DFT results

amorphous InGaZnO4 (a-InGaZnO4), O atom (neighbours Ga at 1.89 Å (which has 4 O), Zn at 1.91 Å (3 O), Zn at 2.09 Å (4 O), In at 2.33 Å (4 O); 3.5 Å from the defect) at an O vacancy holding one H (charge -1; as H on metal; the missing O was bonded to 3 In; nearest metals In at 1.7 Å, In at 1.8 Å, In at 2.2 Å, Zn at 3.1 Å and In at 3.2 Å)
functional: r2SCAN ΔSCF
remark: not checked against measurements; a learned potential made the glass; it may ionize in a larger cell; metals trap two of the electrons, and in HSE06 such forms are almost never as stable as charge +1; without the cell's charged background, about 0.2 eV higher per unit of positive charge
core-level O 1s binding-energy shift (relative to its element's mean in the defect-free film): 0.29 eV